DFT results

| formula | case | method | remark | net Bader charge of the reacting Ta atom at the TS [e] | net Bader charge of the reacting H atom at the TS [e] |
|---|---|---|---|---|---|
| amorphous Ta2O5 with 4.7 OH/nm² | reaction OH* + Hacac → acac* + H2O (Hacac = acetylacetone (enol)), 1.27 nm² supercell | r²SCAN+rVV10 | one patch of a glass that a learned potential made; the slab has a lower form | 3.06 | 0.66 |